First-principles data

reaction Rh(acac)(cod)* → Rh(cod)* + acac* on Rh(111) precovered with 5.7 NH per nm², 1.57 nm² cell, acac: acetylacetonate, cod: 1,5-cyclooctadiene by optB88-vdW//rev-vdW-DF2 (remark: the same calculation in rev-vdW-DF2 missed its lab check on clean surfaces' barriers; any barrier to entering the layer is left out) -> transition-state energy relative to the gas-phase reactant -0.31 eV
the reaction Ru(acac)3* → Ru(acac)2* + acac* on Ru(0001) precovered with 3.1 C2H5 per nm², 1.59 nm² cell, acac: acetylacetonate by optB88-vdW//rev-vdW-DF2 (remark: the same calculation in rev-vdW-DF2 missed its lab check on clean surfaces' barriers; a lower path may have been missed; any barrier to entering the layer is left out; only an estimate, as no saddle converged) -> transition-state energy relative to the gas-phase reactant -1.59 eV
decomposition of *CH3OH to *CH3 and *OH on CH2CHCH2-modified Mo(110) (CH2CHCH2 coverage 2.7 nm⁻²), 1.12 nm² of surface per periodic cell by optB88-vdW//rev-vdW-DF2 (remark: the same calculation in rev-vdW-DF2 missed its lab check on clean surfaces' barriers; any barrier to entering the layer is left out; only an estimate, as no saddle converged) -> transition-state energy relative to the gas-phase reactant 0.12 eV
bond-breaking step HCOOH* → HCO* + OH* on Ir(111) with a pre-adsorbed (EtCp) layer of 1.2 nm⁻², 1.61 nm² of surface per periodic cell by optB88-vdW//rev-vdW-DF2 (remark: the same calculation in rev-vdW-DF2 missed its lab check on clean surfaces' barriers; any barrier to entering the layer is left out) -> transition-state energy relative to the gas-phase reactant -0.41 eV
surface reaction SiI3N(C(CH3)(NCH3))(CH3)(ads) → Me-amd(ads) + SiI3(ads) on CoSi2(110) (Co/Si termination), Me-amd: N,N'-dimethylacetamidinate by r2SCAN+rVV10//rev-vdW-DF2 (remark: the same calculation in rev-vdW-DF2 missed its lab check; the saddle is mainly another motion than the bond's breaking; further bonds break past the saddle) -> transition-state energy relative to the gas-phase reactant -0.69 eV
dissociation of SiCl2I2* into SiClI2* and Cl* on the Si-terminated HfSi(210) surface (lattice parameters b < c < a) by RPBE//rev-vdW-DF2 (remark: it probably has a faster way to split) -> transition-state energy relative to the gas-phase reactant -0.66 eV
the reaction cyclo[C(CH2CH3)CH2CH2CH2CH]* → cyclo[C(CH2CH3)CH2CH2CHCH]* + H* on Al/Ru-terminated RuAl(110) by RPBE//rev-vdW-DF2 -> transition-state energy relative to the gas-phase reactant 0.57 eV
the reaction SiCl3OC(CH3)(CHC(CH3)(O))* → acac* + SiCl3* on Ni/Si-terminated NiSi(010) (axes b < a < c), acac: acetylacetonate by optB88-vdW//rev-vdW-DF2 (remark: the same calculation in rev-vdW-DF2 missed its lab check; the path may rise further; only an estimate, as no saddle converged) -> transition-state energy relative to the gas-phase reactant -2.01 eV